{"formula": "I4/mcm TiSb2(110) on I41/amd Mg2NF(001)", "xc": "r²SCAN+rVV10", "remark": "this method failed a lab check: work of separation", "work of separation [J/m²]": 0.78}
{"formula": "cubic ScAuSn(100) on tetragonal SnF4(001)", "xc": "r²SCAN+rVV10", "work of separation [J/m²]": 1.53, "shortest distance across [Å]": 1.88, "interface dipole [eV]": -3.06}
{"formula": "NiAl(110) on NaCl(001) (rock salt structure)", "xc": "r²SCAN+rVV10", "remark": "this method failed a lab check: a work of adhesion's change between two substrates", "work of separation [J/m²]": 0.27, "work of adhesion (at most twice the metal's surface energy) [J/m²]": 0.27, "contact angle [degrees]": 150}
{"formula": "hexagonal Hf(10-11) on orthorhombic Ba2In2O5(100)", "xc": "r²SCAN+rVV10", "remark": "this method failed a lab check: work of separation", "work of separation [J/m²]": 4.04}
{"formula": "monoclinic HgCdO2(11-1) on ReO3-type ScF3(110)", "xc": "r²SCAN+rVV10", "work of separation [J/m²]": 0.77, "shortest distance across [Å]": 2.04, "interface dipole [eV]": -2.40}
{"formula": "Fm-3m LaMg3(110) on P63mc CdS(11-20)", "xc": "r²SCAN+rVV10", "remark": "this method failed a lab check: work of separation", "work of separation [J/m²]": 1.61}
{"formula": "rhombohedral B6P(10-11) on tetragonal Cs2HgO2(001)", "xc": "r²SCAN+rVV10", "work of separation [J/m²]": 0.28, "shortest distance across [Å]": 3.87, "interface dipole [eV]": 2.26}
{"formula": "tetragonal Y2BiO2(001) on monoclinic HfSe3(001)", "xc": "r²SCAN+rVV10", "remark": "this method failed a lab check: work of separation", "work of separation [J/m²]": 2.44}
{"formula": "B2 PrCd(100) on t-HfO2(001)", "xc": "r²SCAN+rVV10", "remark": "this method failed a lab check: work of separation", "work of separation [J/m²]": 1.67}
{"formula": "Au(111) on TiN(001) (rock salt structure)", "xc": "r²SCAN+rVV10", "work of separation [J/m²]": 1.76, "work of adhesion (at most twice the metal's surface energy) [J/m²]": 1.76, "contact angle [degrees]": 64, "spacing [Å]": 2.63}
{"formula": "Ti2N(101) (anti-rutile type) with a Hf(0001) overlayer", "xc": "r²SCAN+rVV10", "work of separation [J/m²]": 3.95, "work of adhesion (at most twice the metal's surface energy) [J/m²]": 3.95, "spacing [Å]": 1.65}
{"formula": "cubic AuZn(110) on cubic YNiBi(110)", "xc": "r²SCAN+rVV10", "remark": "this method failed a lab check: work of separation", "work of separation [J/m²]": 2.12}
{"formula": "tetragonal PbTiO3(100) on cubic ThO2(111)", "xc": "r²SCAN+rVV10", "work of separation [J/m²]": 1.23, "shortest distance across [Å]": 1.82, "interface dipole [eV]": 0.39}
{"formula": "Ta2C(01−11) (anti-CdI2 type) with a Fe(110) overlayer", "xc": "r²SCAN+rVV10", "work of separation [J/m²]": 4.17, "work of adhesion (at most twice the metal's surface energy) [J/m²]": 4.17, "contact angle [degrees]": 62, "spacing [Å]": 2.05}
{"formula": "TiSi2(021) (Cmcm) on monoclinic HfS3(001)", "xc": "r²SCAN+rVV10", "remark": "this method failed a lab check: work of separation", "work of separation [J/m²]": 0.75}
{"formula": "cubic CsHgF3(100) on NaCl-type KI(100)", "xc": "r²SCAN+rVV10", "work of separation [J/m²]": 0.57, "shortest distance across [Å]": 2.53, "interface dipole [eV]": 0.66}